Q: What does r2SCAN give for Y2Au4Zn3 (Cmce)?
A: The hyperbolic bandwidth is 0.00 eV and the average interband ε₂ between 800 and 2500 nm is 52.

Task: estimate the r2SCAN+rVV10 result for tetragonal Cu₆TaVTe₈ (P4̄m2, no. 115).
Answer: bulk elastic modulus 38 GPa

Task: estimate the r2SCAN result for tetragonal Ca₂LaAlO (P4/mmm, no. 123).
Answer: density of electronic states at εF 0.15 per eV per atom

Task: estimate the r2SCAN result for hexagonal Ni₂AlSi (P6₃/mmc, no. 194).
Answer: bulk elastic modulus 182 GPa

Q: What does r2SCAN+rVV10 give for trigonal RbPbIrCl₆ (P3̄1c, no. 163)?
A: The heat of formation is -1.29 eV/atom.

Task: estimate the r2SCAN result for monoclinic NiAu₈Zn₂ (C2/m, no. 12).
Answer: average volume per atom 16.3 Å³ per atom

Q: What does r2SCAN shifted to the HSE06 gap give for orthorhombic BaSr₂O₃ (Immm, no. 71)?
A: The long-wavelength refractive index is 1.86, the ε_inf is 3.47, the n(589 nm) is 1.90, the zero-frequency electronic birefringence Δn(0) is 0.005, the Δn(589 nm) is 0.006 and the reciprocal dispersive power is 33.

Q: What does r2SCAN give for monoclinic CsNbO(P₂O₇) (P2₁/c, no. 14)?
A: The me* along a is 2.4 m0.